Relaxed structures from a DFT study of a C vacancy near the interface of SiO2 on 4H-SiC(1-100)

They can include metastable forms and reference structures, such as a clean host or a free molecule. Learned potentials proposed many of the starting structures, and made any amorphous part.

A periodic cell (C159H8O138Si224, charge -1, net moment 1 μB), relaxed in HSE06:
529
Lattice="12.3112 10.0772 0 -12.3112 10.0772 0 -0.1149 0.7693 25.09" pbc="T T T"
Si -4.691 5.18 0.206
Si 4.53 5.281 0.186
C -4.555 7.085 0.21
C 7.78 7.069 0.236
C -7.72 7.207 0.162
C 4.61 7.192 0.165
H -9.3 10.031 0.201
H 3.04 10.024 0.185
Si -4.675 15.252 0.209
Si 4.52 15.368 0.187
Si 1.475 5.287 0.331
C 1.49 7.178 0.256
Si 1.47 15.372 0.341
C 1.474 17.261 0.278
Si -1.564 5.159 0.369
C -1.569 7.049 0.382
Si -1.569 15.212 0.387
C -1.566 17.094 0.407
Si 3.015 2.78 1.131
Si -6.154 7.776 1.063
Si 3.065 7.761 1.14
Si 6.188 7.787 1.054
C 6.184 9.662 1.124
Si 3.031 12.862 1.137
C -6.233 14.655 1.064
C 6.066 14.67 1.062
Si -0.049 2.624 1.174
Si -3.141 2.739 1.222
C -0.017 4.526 1.181
C -3.157 4.583 1.151
C 3.033 4.673 1.193
Si -9.267 7.765 1.151
Si -3.099 7.759 1.216
Si -0.028 7.761 1.198
C -9.285 9.631 1.224
C -0.07 9.637 1.214
C 3.053 9.629 1.21
C -6.148 9.658 1.179
C -3.118 9.653 1.202
Si -0.013 12.721 1.181
Si -6.215 12.773 1.155
Si -3.125 12.769 1.249
Si 6.093 12.778 1.154
C -3.16 14.605 1.159
C -0.011 14.603 1.202
C 3.032 14.758 1.199
Si -0.047 17.824 1.235
Si 9.244 7.8 1.294
C -0.111 19.691 1.282
Si 7.872 10.294 1.826
C 1.515 2.08 2.034
Si -7.728 10.281 2.036
Si 4.627 10.276 2.015
C -7.766 12.179 2.011
C 1.534 12.161 2.045
C 4.55 12.179 2.017
C -1.594 2.069 2.076
Si -10.838 10.264 2.074
Si -4.648 10.266 2.106
Si -1.583 10.26 2.112
Si 1.513 10.269 2.053
C -1.565 12.15 2.09
C -4.68 12.158 2.083
C 7.628 12.209 2.063
Si 10.629 10.19 2.174
Si -6.198 5.219 2.882
Si -3.13 5.222 2.93
Si 6.119 5.222 2.88
C -6.162 7.121 2.863
C 3.062 7.135 2.926
C 6.163 7.119 2.854
Si -3.122 15.268 2.943
C 3.056 17.213 2.937
Si -0.03 5.192 2.953
Si 3.048 5.248 2.954
C -3.101 7.116 2.966
C -0.022 7.097 2.953
Si -0.025 15.266 2.973
Si 3.049 15.326 2.962
C -3.078 17.129 3.009
C -0.021 17.161 2.985
C 7.737 9.631 3.729
Si -1.577 2.692 3.828
Si 1.507 2.702 3.816
C -4.664 4.602 3.811
C -1.583 4.588 3.823
C 1.513 4.593 3.845
C 4.59 4.6 3.809
Si -4.647 7.736 3.821
Si -1.558 7.73 3.845
Si 1.521 7.743 3.827
Si 7.691 7.747 3.792
Si -7.706 7.752 3.792
Si 4.622 7.752 3.778
C -10.803 9.629 3.849
C -7.714 9.64 3.816
C 1.512 9.63 3.829
C 4.616 9.638 3.794
Si -7.741 12.787 3.801
Si -4.661 12.778 3.839
Si -1.562 12.769 3.849
Si 1.522 12.778 3.825
Si 4.579 12.782 3.8
Si 7.655 12.782 3.814
C -1.573 14.646 3.839
C -4.669 14.658 3.813
C 4.59 14.676 3.814
Si 1.516 17.82 3.845
C -4.641 9.623 3.86
C -1.567 9.618 3.867
C 10.764 9.598 3.935
C 1.519 14.666 3.858
Si -1.558 17.793 3.877
Si 6.18 10.26 4.634
Si -0.02 0.178 4.747
C -0.031 2.077 4.712
Si 9.208 10.249 4.719
Si -9.26 10.26 4.709
Si -6.186 10.263 4.715
Si -3.103 10.255 4.74
Si -0.019 10.256 4.727
Si 3.07 10.257 4.691
C -3.109 12.15 4.725
C -0.02 12.149 4.719
C -9.268 12.156 4.701
C -6.202 12.153 4.696
C 3.053 12.153 4.704
C 6.122 12.155 4.682
C 9.199 12.152 4.717
Si -4.649 5.225 5.586
Si -1.572 5.22 5.596
Si 1.507 5.223 5.615
Si 4.593 5.228 5.581
C -7.709 7.122 5.58
C -4.642 7.118 5.598
C -1.561 7.112 5.616
C 1.516 7.117 5.611
C 4.605 7.123 5.57
C 7.674 7.123 5.585
Si -4.649 15.308 5.583
Si -1.569 15.293 5.609
Si 1.511 15.299 5.626
Si 4.593 15.301 5.586
C -1.554 17.178 5.644
C 1.518 17.192 5.627
C 6.155 9.634 6.439
Si 6.132 12.773 6.446
Si -0.036 2.703 6.479
C -3.105 4.593 6.483
C -0.041 4.594 6.499
C 3.055 4.595 6.494
Si -6.175 7.744 6.476
Si -3.101 7.74 6.492
Si -0.026 7.738 6.502
Si 3.067 7.739 6.476
Si 6.144 7.748 6.459
C -9.258 9.629 6.489
C -6.177 9.63 6.486
C -3.094 9.628 6.509
C -0.024 9.625 6.5
C 3.057 9.627 6.472
C 9.213 9.629 6.503
Si -9.269 12.781 6.468
Si -6.186 12.782 6.458
Si -3.101 12.78 6.492
Si -0.029 12.778 6.486
Si 3.049 12.778 6.469
Si 9.21 12.778 6.482
C -6.188 14.669 6.465
C -3.107 14.668 6.487
C -0.037 14.666 6.508
C 3.058 14.669 6.501
C 6.124 14.665 6.465
Si -3.102 17.819 6.492
Si -0.024 17.816 6.519
Si 3.064 17.817 6.49
C -0.017 19.704 6.523
Si 4.608 10.257 7.325
C -7.722 12.154 7.325
C 4.596 12.152 7.319
C 7.667 12.155 7.349
C -1.56 2.086 7.393
C 1.498 2.078 7.356
Si -10.798 10.26 7.384
Si -7.718 10.259 7.356
Si -4.637 10.262 7.37
Si -1.555 10.263 7.394
Si 1.517 10.258 7.368
Si 7.677 10.261 7.357
Si 10.752 10.262 7.391
C -4.647 12.155 7.352
C -1.558 12.162 7.396
C 1.503 12.152 7.357
C -6.164 7.114 8.246
C 6.148 7.119 8.236
Si -6.187 15.304 8.227
Si 6.125 15.298 8.229
Si -3.1 5.225 8.257
Si -0.049 5.223 8.277
Si 3.056 5.222 8.276
C -3.098 7.119 8.269
C -0.035 7.116 8.288
C 3.065 7.116 8.266
Si -3.101 15.305 8.261
Si -0.047 15.3 8.285
Si 3.057 15.297 8.282
C -3.099 17.196 8.271
C -0.032 17.192 8.302
C 3.066 17.192 8.277
Si 1.488 2.696 9.12
C -4.652 4.593 9.092
C 1.491 4.587 9.145
Si -7.685 7.73 9.142
Si -4.633 7.746 9.148
Si 1.517 7.74 9.146
Si 4.627 7.732 9.131
Si 7.676 7.749 9.145
C -7.711 9.614 9.123
C -4.627 9.632 9.143
C 1.507 9.627 9.149
C 4.606 9.615 9.101
C 7.683 9.633 9.136
Si -7.717 12.782 9.073
Si -4.646 12.785 9.115
Si 1.491 12.771 9.121
Si 4.598 12.778 9.068
Si 7.666 12.783 9.11
C -4.655 14.672 9.093
Si -1.558 2.71 9.177
C -1.582 4.603 9.208
C 4.611 4.594 9.162
Si -1.578 7.746 9.18
C -10.803 9.628 9.164
C -1.55 9.635 9.174
C 10.758 9.636 9.175
Si -1.557 12.789 9.181
C -1.583 14.68 9.212
C 1.493 14.662 9.15
C 4.612 14.668 9.165
Si -1.58 17.824 9.184
Si 1.518 17.818 9.158
C -9.256 12.123 9.905
C 3.058 12.121 9.902
C 6.113 12.146 9.948
Si -9.246 10.226 10.008
Si 3.069 10.225 9.991
Si -6.179 10.264 9.987
Si -3.09 10.274 10.039
Si 6.133 10.263 9.978
Si 9.218 10.273 10.036
C -6.2 12.146 9.951
C -3.114 12.156 10.014
C 9.197 12.156 10.012
C -0.013 2.096 10.102
Si -0.017 10.268 10.077
C -0.011 12.172 10.102
Si -0.021 20.346 10.081
Si -4.661 5.233 10.835
Si -4.662 15.312 10.835
Si 1.482 5.234 10.909
C -7.642 7.112 10.928
C -4.628 7.133 10.933
C 1.52 7.125 10.925
C 4.669 7.114 10.92
C 7.681 7.134 10.931
Si 1.484 15.31 10.913
C 1.522 17.201 10.935
Si 4.65 5.221 10.968
Si -1.594 5.255 11.011
C -1.6 7.149 10.989
Si -1.594 15.333 11.015
Si 4.651 15.295 10.971
C -1.601 17.227 10.993
Si -9.274 12.777 11.598
Si 3.039 12.773 11.596
C 3.035 4.588 11.731
C 6.141 9.68 11.746
Si -6.242 12.754 11.699
Si 6.071 12.753 11.696
C 3.036 14.661 11.733
C -3.191 4.564 11.775
Si 3.113 7.695 11.761
Si -6.132 7.806 11.825
Si -0.029 7.76 11.801
Si 6.177 7.807 11.821
C -9.232 9.567 11.791
C 3.08 9.567 11.777
C -6.169 9.68 11.754
C -3.086 9.697 11.83
C 9.222 9.697 11.829
Si -3.1 12.764 11.783
Si 9.21 12.763 11.78
C -6.103 14.627 11.844
C -3.192 14.642 11.777
C 6.21 14.625 11.844
Si -0.03 17.837 11.806
Si 3.114 17.771 11.77
Si -0.012 2.751 11.913
C -0.046 4.647 11.92
Si -3.136 7.82 11.867
C -0.015 9.624 11.877
Si -0.01 12.827 11.915
C -0.045 14.723 11.923
Si -3.138 17.898 11.867
C -0.018 19.702 11.88
C 1.616 2.053 12.641
Si -7.715 10.282 12.641
Si 4.595 10.28 12.633
C 1.619 12.125 12.642
C -7.795 12.171 12.578
C -4.706 12.202 12.624
C 4.518 12.169 12.576
C 7.605 12.201 12.622
C -1.575 2.088 12.703
Si -10.739 10.224 12.679
Si 1.576 10.219 12.675
Si -4.659 10.336 12.658
Si 7.649 10.335 12.654
C -1.574 12.164 12.703
Si -1.546 10.292 12.782
Si 10.762 10.293 12.782
O -3.616 4.943 13.129
O -3.618 15.021 13.13
O 3.281 6.925 13.216
O 3.286 16.996 13.222
O -0.077 7.099 13.302
O -0.075 17.176 13.306
Si 2.986 5.336 13.432
Si 2.988 15.408 13.435
O -5.923 7.512 13.455
O 6.384 7.513 13.452
O -3.339 7.572 13.5
Si -5.159 14.524 13.503
Si 7.154 14.522 13.503
O -3.344 17.651 13.5
Si 0.08 5.505 13.606
Si 0.082 15.582 13.608
H -1.643 2.479 13.726
H -1.64 12.554 13.728
O 2.122 2.527 13.923
O 2.125 12.599 13.923
O -4.996 12.914 13.862
O 7.317 12.912 13.861
H -7.673 9.836 14.048
H 4.633 9.829 14.039
Si -8.55 12.86 14.108
Si 3.765 12.854 14.107
O 1.563 5.25 14.178
O -10.583 9.726 14.213
O -4.697 9.735 14.174
O 1.74 9.71 14.206
O 7.607 9.736 14.171
O 1.565 15.323 14.179
O 3.996 4.406 14.309
Si -4.652 8.11 14.325
Si 7.654 8.111 14.324
O 3.999 14.478 14.31
O -1.487 9.836 14.358
O 10.819 9.839 14.359
O -5.681 5.12 14.838
O -0.918 5.093 14.807
O -5.688 15.197 14.838
O -0.915 15.171 14.81
O -8.117 12.171 15.476
O 4.197 12.168 15.477
Si 1.768 9.007 15.657
O 2.791 17.831 15.733
Si 1.762 19.09 15.656
O 2.793 7.745 15.753
O -4.653 7.845 15.92
O 7.655 7.847 15.92
Si -1.123 9.428 15.887
Si -1.125 19.506 15.887
O 0.24 8.542 15.955
O 0.237 18.621 15.956
Si -0.969 4.692 16.372
O -7.24 6.417 16.449
Si -0.963 14.769 16.374
Si -6.202 15.244 16.364
Si 6.107 15.247 16.362
O -1.29 3.109 16.463
O 5.08 6.417 16.459
O -1.285 13.186 16.46
O -2.355 8.702 16.608
O -2.352 18.77 16.605
O -10.021 10.108 16.739
O 2.296 10.108 16.735
Si -8.328 7.534 16.822
Si 3.993 7.534 16.837
O -0.791 10.712 16.787
O 11.514 10.713 16.79
Si -8.11 12.923 16.909
Si 4.205 12.923 16.908
O 5.49 13.873 16.946
O -6.825 13.873 16.951
O 2.956 3.855 17.1
O 0.456 4.935 17.14
O -2.177 5.461 17.098
O -7.686 9.029 17.081
O 4.632 9.032 17.085
O 2.961 13.934 17.103
O 0.462 15.011 17.143
O -2.169 15.538 17.103
O -4.881 5.284 17.229
Si -3.807 8.372 17.238
Si 8.507 8.369 17.236
O -4.872 15.348 17.222
Si -0.616 2.045 17.477
Si -0.609 12.122 17.472
O 0.931 2.435 17.723
Si -8.714 10.155 17.707
Si 3.6 10.157 17.707
O 0.939 12.508 17.717
Si 1.535 3.933 17.844
Si 1.54 14.007 17.846
O -8.12 11.65 17.916
O 4.195 11.652 17.916
Si -3.518 5.544 18.001
O -4.539 9.649 17.974
O 7.792 9.653 17.975
Si -3.513 15.618 18
O 3.273 7.12 18.231
O 3.241 17.196 18.205
O -3.641 7.152 18.327
O -3.645 17.225 18.324
O -1.281 2.142 18.935
O -1.274 12.223 18.931
O -3.452 4.379 19.141
O -3.446 14.452 19.14
O -9.118 9.608 19.177
O 3.195 9.615 19.178
O 1.816 4.345 19.377
O 1.816 14.41 19.382
Si -8.981 8.029 19.545
Si -4.316 10.222 19.513
Si 8.013 10.218 19.517
Si 3.33 8.042 19.567
O -2.747 9.81 19.649
O 9.578 9.796 19.667
O -4.442 11.884 19.791
O 7.883 11.881 19.789
O -7.496 7.776 20.113
O 4.795 7.8 20.186
Si -3.77 13.351 20.319
Si 8.537 13.353 20.32
O -0.635 8.187 20.361
O -0.606 18.284 20.386
Si -1.044 2.197 20.537
O 2.059 7.657 20.456
O -5.331 9.34 20.479
O 6.997 9.332 20.471
Si -1.041 12.259 20.533
O 2.085 17.719 20.467
Si -1.659 9.397 20.766
Si -1.643 19.484 20.791
Si 1.207 4.363 20.874
Si 1.203 14.434 20.878
O 0.189 3.118 21.003
O 0.397 5.764 21.044
O 0.185 13.186 21.012
O 0.397 15.839 21.037
O -2.416 2.841 21.089
Si 0.598 7.372 21.073
Si -6.241 8.095 21.077
Si 6.097 8.095 21.094
O -0.796 10.744 21.056
O 11.509 10.768 21.08
O -2.418 12.894 21.085
Si 0.619 17.446 21.084
O -5.409 6.716 21.282
O 6.914 6.701 21.267
O -4.527 14.297 21.434
O 7.76 14.295 21.426
O 2.428 4.164 21.951
O -2.646 8.993 21.967
O 9.703 9.016 22.009
O 2.418 14.242 21.961
Si -4.533 5.672 22.18
Si -4.513 15.757 22.183
O -3.093 6.449 22.355
O -3.086 16.552 22.367
O -6.93 8.384 22.502
O 0.599 7.902 22.584
O 5.496 8.393 22.554
O 0.649 17.951 22.598
Si -2.955 7.905 23.088
O 2.915 8.923 23.116
Si -2.929 18.001 23.124
O -9.449 9.093 23.206
Si 2.736 4.515 23.505
Si 2.727 14.598 23.513
Si 4.447 8.94 23.633
Si -7.892 8.974 23.638
O -5.01 5.491 23.727
Si 1.393 8.781 23.664
O 0.762 10.296 23.707
O 4.852 10.526 23.744
O 7.517 11.083 23.722
O -4.985 15.548 23.73
Si 1.331 18.891 23.7
O 0.545 20.332 23.725
O 4.089 5.416 23.768
O -7.345 10.517 23.761
O 4.073 15.511 23.768
O 1.453 5.428 23.917
O -4.332 8.248 23.922
O -1.818 10.949 23.92
O -4.663 10.981 23.889
O 1.441 15.504 23.931
H -1.636 5.522 24.045
O 8.019 8.268 23.967
O -1.684 8.132 24.069
H -1.637 15.551 24.069
O -1.642 18.162 24.092
O 10.241 10.864 24.275
Si 6.086 11.221 24.527
O 2.841 3.265 24.573
Si -0.328 11.112 24.59
Si -6.138 11.203 24.581
Si -3.24 11.285 24.63
O 2.845 13.35 24.58
Si 11.821 11.067 24.687
Si 8.768 11.441 24.735
O -0.178 2.605 24.795
O -0.091 12.727 24.79
O -6.347 12.81 24.767
O 5.884 12.828 24.763
O -3.229 12.903 24.838
O 9.017 13.074 24.753
